Calculated properties

Task: estimate the r2SCAN on HSE06 geometries result for the Na–Ti complex (Na_{Mg}–Ti_{Mg}) in rock-salt MgO (charge -1, spin 1, about C2v symmetry, nucleus: O with 6 Mg at 2.08 to 2.13 Å, 4.72 Å from the atom with the most spin, mean of 4 alike).
Answer: nuclear quadrupole coupling constant of ¹⁷O 0.23 MHz and Voronoi spin population of the atom 0.001 electrons

Q: What does LAK on r2SCAN geometries give for an O atom (bonded to 2 Ga and 2 Zn; to 1 Ga and 2 Zn without the defect; 3.11 Å from the defect) at an O vacancy with one H 2.8 Å away (charge -1; as H on metal; the missing O was bonded to 1 Ga and 2 Zn; the metals nearest to the vacant site are Zn at 1.5 Å, Ga at 1.6 Å, Zn at 1.9 Å, Zn at 3.2 Å and Zn at 3.5 Å) in amorphous gallium zinc oxide with an atomic Ga:Zn ratio of 1:5 (remark: such values missed their lab check; a learned potential made the glass; metals trap two of the electrons, and in HSE06 such forms are almost never as stable as charge +1)?
A: The ¹⁷O QCC (C_Q) is 2.14 MHz.

Q: What does r2SCAN+rVV10 give for Nb interstitial within a freestanding 2H-WSe₂ monolayer (remark: the same atoms are lower as another defect; not checked against measurements)?
A: The binding energy of the free neutral atom to the sheet (positive if bound) is 2.18 eV.

Q: What does rev-vdW-DF2 give for an ordered monolayer of the alcohol C4H10O (R-OH → RO* + H*, R = butyl, H* on a surface anion) on adsorbate-free α-Al₂O₃(11̄02) (areal density 4.11 nm⁻², 1-molecule supercell) (remark: not checked against measurements)?
A: The average reaction energy per adsorbate (uncoated surface and gas as reference, negative = favourable) is -2.06 eV and the ΔE_rxn per unit area (vs uncoated surface + gas, negative if exothermic) is -8.5 eV/nm².

Task: estimate the r2SCAN+rVV10//rev-vdW-DF2 result for the dissociation of adsorbed SiH(CH₃)₃ into adsorbed Si(CH₃)₃ and H on I-precovered Mo(110) (5.3 I atoms per nm²) (cell cross-section 1.12 nm^2) (remark: the same calculation in rev-vdW-DF2 missed its lab check on clean surfaces' barriers; any barrier to entering the layer is left out).
Answer: TS energy vs. gas-phase reactant 0.13 eV

Task: estimate the r2SCAN ΔSCF on r2SCAN+rVV10 geometries result for a surface Ti atom (bonded to 8 Si, and to Br of the adsorbate; 0.1 Å above the adsorbate-free surface's top heavy atom; one of 2 alike) beside reacted SiBr4 (split into Br2Si (on Si and Ti) and 2 × Br (on Ti)) on clean (001) face of TiSi₂ in the C54 structure (adsorbate coverage of 0.64 per nm²) (remark: its lab check passed, but had no case like this; the thin slab distorts; the surface is metastable, as it has a lower form; its calibration, in a metal, may not carry over; other products may be lower).
Answer: Ti 2p3/2 core-level binding energy (CLBE, Fermi-level reference, aligned to one measured peak) 454.14 eV

Q: What does ωB97M-V/SMD//B3LYP-D4 give for the first transition state in the aqueous cleavage of the Si-O bond of Si(NH2)(OH)2-OSiH3 (a cluster model of silicon oxynitride) by H3PO4 with H3O⁺ (3 further explicit waters, etchant at 1 mol/L, its parts already together, associative path; at this point: Si-O forms)?
A: The Wiberg bond order (WBO) of the silicon–oxygen bond to the leaving group is 0.72, the intrinsic atomic orbital (IAO) charge on the Si center is 1.93 e, the leaving-oxygen IAO charge is -1.00 e and the WBI(Si–O, forming) is 0.04.

Q: What does r2SCAN give for an O atom (bonded to 2 In and 2 Zn; 2.49 Å from the defect) at interstitial H (charge -1; as a hydroxyl; nearest metals Zn at 2.5 Å, In at 2.6 Å, Zn at 2.9 Å, In at 2.9 Å and Zn at 3.4 Å) in amorphous In-Ga-Zn oxide (In:Ga:Zn = 1:1:4) (remark: not checked against measurements; a learned potential made the glass; metals trap two of the electrons, and in HSE06 such forms are almost never as stable as charge +1; includes a lasting rearrangement of the glass; without the cell's charged background, about 0.2 eV higher per unit of positive charge; with the core hole its sign may differ)?
A: The ΔE_B(O 1s, initial state) with respect to the pristine-film O average is -0.39 eV and the O 1s binding energy shift without final-state effects, relative to the same atom in the absence of the defect is -0.41 eV.

Q: What does DD-PBE0 on HSE06 geometries give for the Zn–Zn complex (Zn_{Al}–Zn_{Al}) in wurtzite AlN (charge 0, spin 1, about Cs symmetry, nucleus: Zn with 4 N at 1.97 to 2.20 Å, part of the defect, 2.2 Å from the atom with the most spin) (remark: sensitive to the k-mesh)?
A: The eQV_zz/h (⁶⁷Zn) is 51.9 MHz and the Voronoi spin population of the atom is 0.050 electrons.

Q: What does r2SCAN-D4//ωB97X-D3(BJ) give for the gas-phase proton-transfer reaction Si(OCH₃)₂(OH)₂ + H₂O → Si(OCH₃)(OH)₃ + CH₃OH?
A: The heat of reaction ΔH at 298 K is 2.5 kJ mol⁻¹.

Task: estimate the r2SCAN result for cubic BN (F-43m) with Ge on 1.56% of the N sites (1.3×10²¹ cm⁻³) (periodic array of neutral dopants, at the undoped r2SCAN lattice, site symmetry 3m, no spin-orbit coupling) (remark: not checked against measurements; another form is close in energy, and other methods may prefer it).
Answer: shift of the valence band maximum on doping, referenced to the host atomic cores -0.174 eV, spectral weight retained by the valence band edge 84 %, Ge-projected weight of the valence-band edge 1.4 %, exchange splitting of the valence band maximum (minority minus majority spin) 0.022 eV, doping-induced conduction band edge shift (aligned at the host cores) 0.012 eV and band-unfolding weight of the CBM state 98 %

Q: What does LAK on r2SCAN geometries give for an O atom (bonded to 2 In and 2 Ga; 3.97 Å from the defect) at an O vacancy holding one H (charge -1; as H on metal; the missing O was bonded to 2 In and 1 Ga; nearest metals Ga at 1.9 Å, In at 2.1 Å, In at 2.3 Å, In at 3.2 Å and Ga at 3.3 Å) in amorphous indium gallium oxide with an atomic In:Ga ratio of 2:1 (remark: such values missed their lab check; a learned potential made the glass; metals trap two of the electrons, and in HSE06 such forms are almost never as stable as charge +1)?
A: The ¹⁷O QCC (C_Q) is -1.76 MHz.

Q: What does ωB97M-V/SMD//B3LYP-D4 give for the intermediate in the aqueous cleavage of the Al-N bond of Al(OH)F(H2O)-NHAl(OH)2(H2O) (a cluster model of AlN) by HCl (3 further explicit waters, etchant at 1 mol/L, its parts already together, a path on which the metal first binds the new group; at this point: with the bond whole and a new group other than water on the metal)?
A: The Wiberg bond order (WBO) of the aluminum–nitrogen bond to the leaving group is 0.40, the intrinsic atomic orbital (IAO) charge on the Al center is 1.36 e, the leaving-nitrogen IAO charge is -1.05 e and the Al–Cl Wiberg index for the newly created bond is 0.60.

Task: estimate the r2SCAN result for a Ga atom (bonded to 5 O; to 4 O without the defect; 2.71 Å from the defect) at an O vacancy holding two H (charge +2; as one H on metal and a hydroxyl; the missing O was bonded to 3 Ga; nearest metals Ga at 1.8 Å, Ga at 2.3 Å, Ga at 2.7 Å, Ga at 3.0 Å and Ga at 3.0 Å) in amorphous In-Ga oxide (In:Ga = 1:2) (remark: such values missed their lab check; a learned potential made the glass).
Answer: ⁷¹Ga quadrupole coupling constant (C_Q) 19.5 MHz and electric field gradient asymmetry parameter 0.63

Q: What does optB86b-vdW on r2SCAN geometries give for Ti on the Pt site in Al₂Pt (Fm3̄m, no. 225) (remark: not checked against measurements)?
A: The Ti impurity formation energy, referenced to bulk Ti and bulk Pt is 4.27 eV.

Task: estimate the r2SCAN result for an O atom (bonded to 3 In and 2 Zn; 3.21 Å from the defect) at an O vacancy holding one H (charge +1; as H on metal; the missing O was bonded to 1 In and 3 Zn; nearest metals Zn at 1.7 Å, Zn at 2.2 Å, In at 2.2 Å, Zn at 2.5 Å and Zn at 3.2 Å) in amorphous indium zinc oxide with an atomic In:Zn ratio of 1:3 (remark: not checked against measurements; a learned potential made the glass; without the cell's charged background, about 0.2 eV higher per unit of positive charge; with the core hole its sign may differ).
Answer: ΔE_B(O 1s, initial state) with respect to the pristine-film O average 0.17 eV and O 1s binding energy shift without final-state effects, relative to the same atom in the absence of the defect 0.01 eV

Task: estimate the HSE06 result for fluorine interstitial close to the amorphous HfO₂/amorphous InGa₃Zn₂O₈ interface (5.4 Å from interface 1 in a-InGa₃Zn₂O₈, bonded to 1 Ga for q = +1 and to 2 Zn for q = -1, E_F at the VBM of a-InGa₃Zn₂O₈, relative to F₂ molecules) (remark: one site in one model; not checked against measurements).
Answer: defect formation energy in charge state 0 -0.44 eV and defect formation energy in charge state -1 0.33 eV

Task: estimate the HSE06-D3(BJ)//r2SCAN+rVV10 result for the ligand transfer O* + CH3COCl → O-CO(CH3)* + Cl*, which hands Cl to a top Si atom (originally bonded to 4 O) on amorphous SiO₂ presenting 1.4 free OH per nm² (1.45 nm^2 surface supercell) (remark: not checked against measurements; one patch of a glass that a learned potential made; the site is in a strained three-membered ring; the surface is metastable, as it has a lower form).
Answer: adsorption energy of the unreacted molecule (negative = exothermic) -0.94 eV, reaction energy with the separated reactants as the zero of energy -1.62 eV and reaction energy from the separated reactants to the product, at the best site found -1.77 eV

Task: estimate the HSE06 on r2SCAN+rVV10 geometries result for ZrSSe (Se-Zr-S from the top) on PtSe₂ in the AbC AbC stacking (sites labeled bottom to top, uppercase for anions and lowercase for cations, strained to the same lattice parameter) (remark: not checked against measurements).
Answer: valence band maximum at the Γ point with respect to the top-surface vacuum level -6.132 eV, share of the VBM partial charge density in layer 1 from the bottom 98 %, share of the VBM partial charge density in layer 2 from the bottom 2 %, conduction band minimum at M relative to the top vacuum level -5.058 eV, fraction of the CBM state localized on layer 1 from the bottom 1 % and fraction of the CBM state localized on layer 2 from the bottom 99 %

Task: estimate the RPBE result for diffusion of H in the plane of the coincidence interface of Cu(111) with Si-terminated 3C-SiC(111) (near-coincidence 13:9 cell, rotated through 13.9°, SiC layer under -1.4% and -1.4% in-plane strain) (remark: the same calculation in r2SCAN missed its lab check; an idealized interface).
Answer: ΔE for moving the solute from its most stable bulk Cu site to the segregation site (negative = downhill) -0.15 eV

Task: estimate the HSE06 ΔSCF on r2SCAN+rVV10 geometries result for a Sn atom (bonded to 4 N, and to 2 O of the surface) of intact adsorbed Sn(NMe2)4 on bare, unpassivated (1̄11) surface of the monoclinic polymorph of ZrO₂ (adsorbate coverage of 0.75 per nm²) (remark: its lab check passed, but had no case like this; its calibration, in a metal, may not carry over).
Answer: Sn 3d5/2 core ionization energy (relative to the vacuum level of the surface with no adsorbate, calibrated using one experimental peak) 491.02 eV

Task: estimate the ωB97M-V/SMD//B3LYP-D4 result for the Si–Si bond-breaking reaction of NH₄⁺/F⁻ with SiH(OH)₂-SiH₃, a cluster model for silicon, in water (associative route in 1 M pre-associated etchant with 3 extra explicit solvent waters, an alternative to the lowest-lying route located) (remark: this method missed its lab check).
Answer: Gibbs energy of activation at 25 °C taken as the largest increase from the reactants or any preceding minimum 50.2 kJ mol⁻¹

Q: What does DD-PBE0 on HSE06 geometries give for S on O's site next to Ti on Hf's site in monoclinic HfO2 (P21/c) (charge -2, spin 1, on the O site with 3 Hf at a mean 2.08 Å, about C1 symmetry, nucleus: Ti with 6 O at 2.16 to 2.31 Å and 1 S at 2.33 Å, part of the defect and with the most spin)?
A: The Voronoi spin population of the atom is 1.557 electrons.

Q: What does PBE0-D3(BJ) on r2SCAN+rVV10 geometries give for the reaction Ta-O + HCl → Ta-Cl + H-O of one molecule with one Ta-O bond in Ta₂O₅ with an amorphous structure (single site chosen for a low-energy product: bond length 1.92 Å, Ta under attack with 5 O neighbors, departing O with 2 Ta neighbors and a bond angle of 132°) (remark: a learned potential made the glass; the molecule splits at another bond first; the attacked bond doesn't fully break)?
A: The calculated E_g(Γ) of the product cell is 5.47 eV.

Q: What does ωB97M-V//ωB97X-D3(BJ) give for the protonolysis reaction YCl₃ + (CH₃)₂NNH₂ → Y(CH₃N(CH₃)NH)Cl₂ + HCl in the gas phase (remark: this method missed its lab check on transition metals' reaction enthalpies)?
A: The heat of reaction ΔH at 298 K is 38.5 kJ mol⁻¹, the reaction free energy ΔG at 100 °C and 1 bar is 47.9 kJ mol⁻¹, the reaction free energy ΔG at 200 °C and 1 bar is 50.6 kJ mol⁻¹, the reaction free energy ΔG at 300 °C and 1 bar is 53.0 kJ mol⁻¹ and the reaction free energy ΔG at 400 °C and 1 bar is 55.3 kJ mol⁻¹.

Task: estimate the harmonic transition-state theory on rev-vdW-DF2 result for the conversion of AlF* + H* to Al* + HF* over the platinum (111) surface (remark: this method missed its lab check on barriers; no saddle, and the path may rise further).
Answer: log10 of the forward rate constant in site⁻¹ s⁻¹ at 200 °C and unit coverages -10.6, log10 of the forward rate constant in site⁻¹ s⁻¹ at 300 °C and unit coverages -6.0, log10 of the forward rate constant in site⁻¹ s⁻¹ at 400 °C and unit coverages -2.7 and log10 of the reverse rate coefficient in s⁻¹ per surface site at 300 °C, for unit coverages of the reacting species 13.1

Task: estimate the HSE06-D3(BJ)//r2SCAN+rVV10 with a CCSD(T) cluster correction result for the etch step (*Ge)2(*GeBr)GeBr + H2O(g) + H2O(g) → (*Ge)2(*GeBr)Ge(OH) + HBr(g) + H2O(g) (H2O replacing Br, with a second H2O as the proton's relay) on (2×1)-reconstructed Ge(100) surface with each dimer atom capped by a single Br (supercell cross-section 1.28 nm²) (remark: r2SCAN+rVV10 missed its lab check on barriers; the saddle may be that of another motion).
Answer: activation energy E_a with respect to the adsorbed reactant state 1.29 eV, barrier height relative to the separated reactants 0.46 eV, reverse activation energy relative to the adsorbed products 0.24 eV and effective barrier (largest energy rise from an earlier to a later state along the pathway, including desorption) 1.61 eV

Task: estimate the harmonic transition-state theory on rev-vdW-DF2 result for the reaction RuO(CH2CHCHCH2)* → RuO* + CH2CHCHCH2* on Ru(10-15) (remark: this method missed its lab check on barriers; a bond is so stretched that an adsorbate may be little more than its pieces).
Answer: log10 of the rate constant of the forward reaction in s⁻¹ at 200 °C 9.9 and log10 of the rate constant of the forward reaction in s⁻¹ at 300 °C 10.4

Task: estimate the harmonic transition-state theory on r2SCAN+rVV10//rev-vdW-DF2 result for the step in which adsorbed CH₂C(O)CHC(O)O and adsorbed O react to give adsorbed CHC(O)CHC(O)O and adsorbed OH on Rh(100) (remark: the same calculation in rev-vdW-DF2 missed its lab check on barriers).
Answer: log10 of the forward rate constant in site⁻¹ s⁻¹ at 200 °C and unit coverages -1.6, log10 of the forward rate constant in site⁻¹ s⁻¹ at 300 °C and unit coverages 0.9, log10 of the forward rate constant in site⁻¹ s⁻¹ at 400 °C and unit coverages 2.6 and log10 of the reverse rate coefficient in s⁻¹ per surface site at 300 °C, for unit coverages of the reacting species 3.4

Q: What does r2SCAN give for the H interstitial in cubic BAs (charge +1, Cs symmetry, local vibrational mode: the 2nd highest of 3) (remark: less sure, as it changed much with one k-point)?
A: The harmonic isotope shift for ¹¹B → ¹⁰B at a B atom 1.26 Å from the defect's H is 13.7 1/cm.

Task: estimate the optB86b-vdW result for a bilayer of MoSiGeN4 (N-Ge-N-Mo-N-Si-N from the bottom) on MoSiGeN4 (N-Si-N-Mo-N-Ge-N from the bottom) in AbBcBbA BcCaCcB stacking (stacking written from the bottom layer up, anion sites capitalized) (remark: not checked against measurements).
Answer: d_int (distance between the layers' facing atomic planes) 2.872 angstrom, dipole potential step (upper vacuum relative to lower vacuum) 83.6 mV, wavenumber of the rigid-layer shear mode 16.7 1/cm, interlayer breathing mode frequency in the rigid-layer approximation 29.8 1/cm and electrostatic potential offset Δφ of the upper layer relative to the lower (averaged over atomic positions) 82.4 mV

Task: estimate the PBEsol result for BaZrO₃ in the perovskite structure with 1 Ga and 1 F substituting for Zr and O, respectively, per 8 f.u. (most stable of the configurations tested, unstressed, P1 space group) (remark: not checked against measurements; its symmetry isn't settled).
Answer: ω_min of the optical phonons at Γ (40-atom cell, nonanalytic term excluded) 15 1/cm and highest long-wavelength optical phonon frequency (40-atom cell, no longitudinal-transverse splitting) 798 1/cm